rock-salt niobium carbide, neutral Nb vacancy defect, 32-atom cell by GGA-PBEsol → density of states within about 0.4 eV of the Fermi level 0.346 states/eV per atom
orthorhombic LiTi2O4 (lithium titanium oxide) [Imm2] by PBE+U → density of states within about 0.4 eV of the Fermi level 0.203 states/eV per atom
CsAgF3 perovskite [I4/mcm], O substituting for F (5-fold site), 8.33% O by GGA-PBE → density of states within about 0.4 eV of the Fermi level 0.387 states/eV per atom
monoclinic NbMoS4 (niobium molybdenum sulfide) [Cm], S-site Bi (site 1 of 4), 1 in 24 by DFT-LDA → density of states within about 0.4 eV of the Fermi level 0.416 states/eV per atom